Calculated properties

Calculations on the (112) facet of Be1 Cd6 Cr16 Ni1 S32 (Cm, no. 8) with r2SCAN (remark: may be polar) yield a surface energy of 0.9 J m⁻². With r2SCAN, we obtain for Fe1 Hf1 P1 (P-62m, no. 189) a calculated VBM–CBM gap of 0.0 eV. Calculations on Cu1 La1 Si1 Ta1 (I4_1/amd, no. 141) with r2SCAN yield a volume per atom of 20 Å³ per atom. Calculations on Ti5B8N (R-3m) (compare: mixture) with PBEsol yield a volume calculated with the PBEsol functional of 8.52 Å³ per atom and a formation energy calculated with the PBEsol functional of -1.208 eV per atom. With r2SCAN, we obtain for Au1 Ge1 O5 Sc1 (P2_12_12_1, no. 19) a volume per atom of 11 Å³ per atom. With r2SCAN, we obtain for the (01-12) facet of B18 K5 Rb1 Si6 (P3m1, no. 156) (remark: may be polar) a surface energy of 1.4 J m⁻². Calculations on the (010) facet of yttrium orthoborate (Pnma, no. 62) with r2SCAN yield a surface energy of 0.2 J m⁻². With r2SCAN, we obtain for Lu3Fe2Si3 (Cmcm) a magnetization M of 0.0 Bohr magnetons per atom. Calculations on Ca2ZrO4 (Pbam) with HSE06 yield a calculated E_g (direct) of 5.47 eV. Calculations on SrV2O5 (C2/c) with r2SCAN+U (remark: not an altermagnet, but too close in energy to one to be ranked) yield a current spin polarization along the optimal direction of 0.00 %, a largest altermagnetic splitting between spin-up and spin-down bands of 0.00 eV and an average altermagnetic spin splitting of 0.000 eV. With HSE06, we obtain for GaAl2V3O12 (C2) a calculated E_g (direct) of 5.24 eV, a ρ of 2.59 g/cc and a formation energy ΔE_cp relative to the most competing phases of 6 meV per atom. Calculations on ScTi4Cu8Zn3 (Pm-3m) with PBEsol yield a ρ of 7.22 g/cc, a formation energy ΔE_cp relative to the most competing phases of 87 meV per atom and a DOS(E_F) of 0.71 per eV per atom. With r2SCAN, we obtain for Cu1 Mo1 Si2 (P4/nmm, no. 129) a ΔH_f of -0.3 eV per atom. With r2SCAN, we obtain for Co4 Fe3 (R-3, no. 148) a ρ of 8.43 g/cc, a formation energy ΔE_cp relative to the most competing phases of 12 meV per atom, a cohesive energy E_c of 4.88 eV per atom and a DOS(E_F) of 0.60 per eV per atom. Calculations on Ga2 La5 O2 (Ima2, no. 46) with r2SCAN (remark: the magnetic order is undecided) yield a site magnetic moment (max.) of 0.03 μB, a saturation magnetization of 0.03 T and an absolute value of the spin polarization at E_F of 23 %. Calculations on Mg2 Sc2 Te5 (P4/mmm, no. 123) with r2SCAN+rVV10 yield a ρ of 5.07 g/cc, a formation energy ΔE_cp relative to the most competing phases of 208 meV per atom, a cohesive energy E_c of 3.78 eV per atom and a DOS(E_F) of 0.10 per eV per atom. When HfN (Fm-3m) is measured, the formation enthalpy is -369 kJ/mol (cubic, 298 K). Calculations on rock-salt hafnium(III) nitride (Fm-3m, no. 225) with r2SCAN yield a ΔH_f of -1.9 eV per atom. Calculations on Cs5 In1 Te4 (I-42m, no. 121) with r2SCAN+rVV10 yield a ρ of 2.78 g/cc and a cohesive energy E_c of 2.68 eV per atom. Calculations on ScNi4Be8 (I4/mmm) with r2SCAN yield a rigidity modulus of 95 GPa and an E-modulus of 233 GPa. With r2SCAN, we obtain for BiAlO3 (Pna21) (no spin) a ΔH_f of -2.2 eV per atom. With r2SCAN, we obtain for NiInGe (Cmce) a ρ of 8.19 g/cc, a formation energy ΔE_cp relative to the most competing phases of 34 meV per atom, a cohesive energy E_c of 3.80 eV per atom and a DOS(E_F) of 0.32 per eV per atom. With r2SCAN+rVV10, we obtain for tellurium(II) oxide (P1, no. 1) a volume per atom of 21 Å³ per atom. With r2SCAN+DMFT at 600 K with a fixed double counting, we obtain for Fe2 Nb1 (P6_222, no. 180) (double counting: fixed, bands: r2scan, kelvin: 600) a magnetic-ion share of the DMFT DOS at the gap edge where that share is smaller (0 if gapless or if a wide band sets the gap) of 0.00 %. Calculations on MgMn7H6 (Fm-3m) with r2SCAN yield a bulk modulus K of 95 GPa. Calculations on Al1 Li1 O8 Se2 (C2, no. 5) with r2SCAN yield a ρ of 2.78 g/cc, a formation energy ΔE_cp relative to the most competing phases of 53 meV per atom and a cohesive energy E_c of 4.16 eV per atom. Calculations on Cr1 O5 Pt1 Y1 (P2_12_12_1, no. 19) with r2SCAN+U yield a ρ of 7.91 g/cc and a formation energy ΔE_cp relative to the most competing phases of 107 meV per atom. Calculations on YRuVO6 (Pc) with r2SCAN+rVV10 yield a volume per atom of 12 Å³ per atom. Calculations on Na1 O5 Ti1 V1 (P2_1/c, no. 14) (spin polarisation off) with r2SCAN yield a ΔH_f of -2.8 eV per atom. Measurements on HgS (F-43m) find a density of 7.73 g/cm³ (cubic, black, 293 K) and a cohesive energy of 95 kcal/mol, or 2.06 eV per atom (four-coordinate structure). With r2SCAN+rVV10, we obtain for beta-mercury(II) sulfide a ρ of 7.54 g/cc, a formation energy ΔE_cp relative to the most competing phases of 42 meV per atom, a cohesive energy E_c of 2.11 eV per atom and a DOS(E_F) of 0.00 per eV per atom. Calculations on Rh5Sn3 (Pbam) with r2SCAN yield a ρ of 11.31 g/cc, a formation energy ΔE_cp relative to the most competing phases of 4 meV per atom, a cohesive energy E_c of 5.02 eV per atom and a DOS(E_F) of 0.69 per eV per atom. In the lab, SrSO4 (celestine, Pnma) shows a density of 4 g/cm³. Calculations on strontium sulphate (Pbcn, no. 60) with r2SCAN yield a ρ of 3.77 g/cc and a cohesive energy E_c of 5.09 eV per atom. Calculations on B1 Fe2 Tc1 (I-4, no. 82) (double counting: fixed, bands: pbesol, kelvin: 600) with PBEsol+DMFT at 600 K with a fixed double counting yield a magnetic-ion share of the DMFT DOS at the gap edge where that share is smaller (0 if gapless or if a wide band sets the gap) of 0.00 %.